{"compound": "La2NiCu3Si4", "space_group": "#115", "method": "r2SCAN, for the best-conducting or the mean polarisation", "remark": "above a zero of ε1 at 1.32 eV that is too damped to count", "lowest plasmon excitation energy (polarization-averaged or polarized along the best-conducting direction) [eV]": 15.10}
{"compound": "rhodium ditelluride (RhTe2)", "space_group": "#164", "system": "wavelength: 1064, thickness: 10", "method": "r2SCAN, for the best-conducting or the mean polarisation", "remark": "above a zero of ε1 at 5.53 eV that is too damped to count", "lowest plasmon excitation energy (polarization-averaged or polarized along the best-conducting direction) [eV]": 19.48}